Simulation summary

At the LDA (VWN) level, MnRhLi2 in Fm-3m (at 3 GPa) shows a net magnetic moment μ of 1.11 μB per atom.

At the DFT-PBE level, HfO8TiV2 in Pm, no. 6 shows a net magnetic moment μ of 0.17 μB per atom.